Simulation summary

crystal	system	method	remark	result
HNMe2 adsorbed on β-Si3N4(10-10) with 4.5 NH2 and 4.5 NH per nm²	coverage 0.76 per nm², intact	r2SCAN+rVV10	not checked against measurements	ΔE_ads (negative means binding) -0.57 eV
Mo((CH3)3CN)2Cl2 adsorbed on Mo(110) precovered with 11.4 O per nm²	slab area 1.75 × 10⁻¹⁴ cm² per cell	r2SCAN+rVV10//rev-vdW-DF2	the same calculation in rev-vdW-DF2 missed its lab check on clean surfaces; the layer rearranges into a higher form than its reference, and a lower one may exist; it may split as it lands; the layer has a lower arrangement that the search missed	binding energy to the surface (negative if bound) -2.67 eV
RuCp2 adsorbed on bare amorphous HfO2	coverage 0.84 per nm², intact	rev-vdW-DF2//r2SCAN+rVV10	not checked against measurements; one small patch, and a learned potential made the glass	ΔE_ads (negative means binding) -0.94 eV
CH3CH2I adsorbed on Rh(111) precovered with 1.3 hfac per nm²	1.57 nm² cell, hfac: hexafluoroacetylacetonate	rev-vdW-DF2	this method missed its lab check on clean surfaces	binding energy to the surface (negative if bound) -1.60 eV
ZnEt2 adsorbed on GaN(0001), with three F for every four top Ga atoms	molecularly adsorbed at 0.95 per nm²	rev-vdW-DF2//r2SCAN+rVV10	not checked against measurements; the slab has an unscreened polarization field; at best metastable, as a reacted form is lower in r2SCAN+rVV10; a bond of the surface opens	ΔE_ads (negative means binding) -1.74 eV
CH3 on Si-terminated NbSi2(10-12) with a preadsorbed N(CH3)2 density of 3.9 × 10¹⁴ cm⁻²	slab area 1.53 × 10⁻¹⁴ cm² per cell	RPBE//rev-vdW-DF2	the same calculation in rev-vdW-DF2 missed its lab check on clean surfaces	binding energy to the surface (negative if bound) -1.36 eV; weakening of adsorption relative to the clean surface (positive if weaker) 0.67 eV
CF2 adsorbed on hydroxylated α-Al2O3(0001), with 5.1 terminal OH and 5.1 bridging OH per nm²	coverage 0.73 per nm², intact	r2SCAN+rVV10	not checked against measurements; at best metastable, as a reacted form is lower in r2SCAN+rVV10; a bond of the surface opens	ΔE_ads (negative means binding) -1.20 eV
GaMe3 adsorbed on Ge(111), with one Cl on each top Ge atom	coverage 0.80 per nm², intact	ωB97M-V//r2SCAN+rVV10	not checked against measurements	ΔE_ads (negative means binding) -0.40 eV
N2H4 on clean In0.5Ga0.5As(110)	molecularly adsorbed at 0.69 per nm²	ωB97M-V//r2SCAN+rVV10	the same calculation in r2SCAN+rVV10 missed its lab check; the alloy is an ordered stand-in	ΔE_ads (negative means binding) -1.37 eV
Ru(Me-amd)2(CO)2 adsorbed on Ru(0001) precovered with 5.0 O per nm²	1.59 nm² cell, Me-amd: N,N'-dimethylacetamidinate	r2SCAN+rVV10//rev-vdW-DF2	the same calculation in rev-vdW-DF2 missed its lab check on clean surfaces	binding energy to the surface (negative if bound) -4.55 eV; weakening of adsorption relative to the clean surface (positive if weaker) 0.98 eV
CF2 adsorbed on hydroxylated MgO(111), with 13.1 bridging OH per nm²	coverage 1.09 per nm², intact	RPBE-D3//r2SCAN+rVV10	not checked against measurements; at best metastable, as a reacted form is lower in r2SCAN+rVV10	ΔE_ads (negative means binding) -0.63 eV
EtSH adsorbed on bare anatase TiO2(001)	molecularly adsorbed at 0.78 per nm²	r2SCAN+rVV10	not checked against measurements; the real surface's reconstruction is left out; the surface is metastable, as it has a lower form; at best metastable, as a reacted form is lower in r2SCAN+rVV10; a bond of the surface opens	ΔE_ads (negative means binding) -1.12 eV
AlEt3 adsorbed on W(110), with half a layer of O in threefold hollows (2×1)	coverage 0.88 per nm², intact	r2SCAN+rVV10	not checked against measurements; counts from the monomer, though the vapour can be largely dimers; at best metastable, as a reacted form is lower in r2SCAN+rVV10	ΔE_ads (negative means binding) -1.58 eV
adsorbed O3 on graphite(0001)	molecularly adsorbed at 0.77 per nm²	rev-vdW-DF2//r2SCAN+rVV10	-	ΔE_ads (negative means binding) -0.43 eV
PH3 on α-quartz SiO2(10-10) bearing 7.6 vicinal silanols per nm²	molecularly adsorbed at 0.76 per nm²	r2SCAN+rVV10	this method missed its lab check	ΔE_ads (negative means binding) -0.32 eV
Ru/Si-terminated CsCl-type RuSi(110) precovered with 4.1 I per nm², with RuCl2(CO)3 adsorbed	slab area 0.97 × 10⁻¹⁴ cm² per cell	RPBE//rev-vdW-DF2	the same calculation in rev-vdW-DF2 missed its lab check on clean surfaces	binding energy to the surface (negative if bound) -0.30 eV